{"compound": "half-monolayer (2×1) phase of O in triply coordinated sites on W(110)", "system": "surface W atom (bonded to 2 O and 10 W, and to Cl of the adsorbate; 1.1 Å below the adsorbate-free surface's top heavy atom) beside reacted HfCl4 (split into Cl3Hf (on O and W) and Cl (on W)), coverage 0.88 per nm²", "method": "PBEsol ΔSCF on r2SCAN+rVV10 geometries", "remark": "its lab check passed, but had no case like this; other products may be lower", "BE(W 4f7/2) relative to the Fermi edge with single-line experimental calibration [eV]": 31.93, "W 4f7/2 binding energy shift relative to the substrate peak [eV]": 0.54}